Relaxed structures from a DFT study of B on Si's site next to B on Si's site in Si2N2O (Cmc21)

They can include metastable forms, forms that only their symmetry keeps from distorting, and reference structures, such as a clean host or a free molecule. Many lattices were held, and may come from another functional. Learned potentials proposed many of the starting structures, and made any amorphous part.

A supercell with the defect (2 B, 64 N, 32 O and 62 Si atoms, charge -1, net moment 1 μB), relaxed in HSE06:
160
Lattice="4.4423 8.2515 -9.7118 -4.4423 -8.2515 -9.7118 -13.327 -2.7505 0" pbc="T T T"
N -1.95 -0.687 -18.671
Si -11.732 -3.583 -16.979
Si -10.466 -0.827 -16.982
Si -7.304 -0.785 -17.004
Si -1.569 -0.831 -17.001
O -13.316 -3.885 -16.766
O -8.881 -1.113 -16.771
N -6.935 0.727 -16.26
N -11.351 -2.087 -16.207
N -2.477 -2.084 -16.244
N -6.406 -2.048 -16.24
N -1.963 0.673 -16.244
Si -7.307 -4.676 -14.573
Si -6.021 -1.914 -14.568
Si -2.863 -1.933 -14.572
Si -7.308 0.845 -14.584
Si -1.572 0.817 -14.571
Si -10.465 -4.664 -14.524
Si -11.741 -1.941 -14.528
Si -10.47 0.814 -14.549
O -8.879 -4.37 -14.329
O -4.44 -1.608 -14.342
O -8.889 1.144 -14.345
O 0.003 1.126 -14.345
N -10.852 -6.16 -13.762
N -6.399 -3.423 -13.814
N -2.501 -3.447 -13.822
N -10.848 -0.683 -13.777
N -6.932 -0.662 -13.817
N -1.942 -0.692 -13.813
N -6.388 2.078 -13.807
N -2.482 2.064 -13.805
N -11.349 -3.42 -13.732
Si -10.464 -6.279 -12.074
Si -7.324 -6.326 -12.142
Si -6.047 -3.577 -12.133
Si -2.887 -3.579 -12.147
Si -10.498 -0.859 -12.085
Si -7.33 -0.814 -12.145
Si -1.541 -0.839 -12.14
Si -6.001 1.919 -12.135
Si -2.839 1.911 -12.126
Si -1.575 4.689 -12.135
Si 1.579 4.674 -12.134
Si -11.713 -3.568 -12.018
O -8.889 -6.672 -11.914
O -13.308 -3.938 -11.891
O -4.465 -3.897 -11.905
O -8.897 -1.131 -11.906
O -4.423 1.592 -11.897
O -0.001 4.381 -11.896
N -15.296 -7.574 -11.383
N -11.388 -7.552 -11.374
N -6.99 -4.81 -11.384
N -6.411 -2.062 -11.388
N -2.507 -2.067 -11.395
N -10.844 0.681 -11.387
N -6.943 0.691 -11.378
N -1.883 0.684 -11.388
N -6.37 3.433 -11.377
N -2.481 3.433 -11.385
N 1.957 6.183 -11.382
N -10.808 -4.813 -11.256
N -11.395 -2.058 -11.271
B -10.444 -4.712 -9.75
B -11.706 -1.95 -9.758
Si -16.197 -10.178 -9.702
Si -14.91 -7.423 -9.711
Si -6.033 -7.416 -9.711
Si -11.746 -7.341 -9.708
Si -7.462 -4.671 -9.718
Si -6.055 -1.937 -9.711
Si -2.883 -1.92 -9.721
Si -10.508 0.736 -9.71
Si -7.343 0.824 -9.705
Si -1.407 0.801 -9.724
Si -6.001 3.564 -9.7
Si -2.82 3.56 -9.707
Si 1.581 6.307 -9.711
Si -1.577 6.362 -9.708
O -13.341 -7.11 -9.473
O -4.45 -7.125 -9.464
O -9.038 -4.41 -9.482
O -4.469 -1.657 -9.472
O 0.181 0.925 -9.478
O -8.926 1.082 -9.458
O 0.007 6.64 -9.476
O -4.411 3.802 -9.449
N -11.256 -3.414 -9.052
N -11.348 -8.869 -8.954
N -6.968 -6.175 -8.968
N -10.875 -6.043 -8.998
N -6.499 -3.431 -8.958
N -2.497 -3.427 -8.957
N -10.897 -0.802 -9.016
N -1.966 -0.674 -8.972
N -2.334 2.075 -8.96
N 1.936 4.787 -8.963
N -1.968 4.854 -8.953
N -15.294 -8.927 -8.943
N -6.933 -0.67 -8.946
N -6.433 2.076 -8.94
N -6.9 4.825 -8.941
Si -10.497 -0.854 -7.352
Si -10.465 -6.272 -7.349
Si -7.326 -6.332 -7.294
Si -11.721 -3.576 -7.33
Si -6.057 -3.577 -7.301
Si -2.881 -3.579 -7.288
Si -7.327 -0.818 -7.279
Si -1.561 -0.84 -7.315
Si -6 1.922 -7.278
Si -2.815 1.917 -7.312
Si -1.586 4.696 -7.284
Si 1.566 4.664 -7.293
O -13.297 -3.926 -7.178
O -8.902 -6.64 -7.069
O -4.469 -3.865 -7.086
O -8.907 -1.116 -7.07
O -4.407 1.614 -7.126
O -0.013 4.383 -7.04
N -10.861 0.651 -6.553
N -15.31 -7.58 -6.511
N -10.815 -4.793 -6.53
N -6.937 -4.834 -6.521
N -11.374 -2.091 -6.54
N -6.425 -2.076 -6.523
N -2.47 -2.076 -6.529
N -6.904 0.677 -6.506
N -1.924 0.663 -6.531
N -6.386 3.422 -6.497
N -2.482 3.429 -6.533
Si -10.447 -4.671 -4.859
Si -11.74 -1.937 -4.868
Si -6.024 -1.917 -4.858
Si -2.863 -1.924 -4.86
Si -10.464 0.811 -4.882
Si -1.566 0.821 -4.857
Si -7.3 -4.681 -4.849
Si -7.3 0.843 -4.835
O -8.874 -4.36 -4.606
O -4.442 -1.603 -4.646
O -8.889 1.14 -4.648
O 0.012 1.13 -4.625
N -11.365 -3.433 -4.094
N -6.389 -3.426 -4.096
N -2.496 -3.428 -4.096
N -10.832 -0.688 -4.106
N -6.932 -0.672 -4.088
N -1.945 -0.683 -4.097
N -2.479 2.07 -4.102
Si -11.741 -3.58 -2.422
Si -10.464 -0.824 -2.43
Si -7.311 -0.803 -2.415
Si -1.569 -0.824 -2.423
O -13.318 -3.896 -2.189
O -8.888 -1.133 -2.189
N -11.376 -2.071 -1.664
N -6.398 -2.056 -1.666
N -1.944 0.688 -1.676
